{"formula": "Ca3Au2Bi3", "sg": "Cmcm", "xc": "r²SCAN+rVV10", "Im ε_inter at ħω = 3 eV": 14, "Im ε_inter at ħω = 5 eV": 6.0}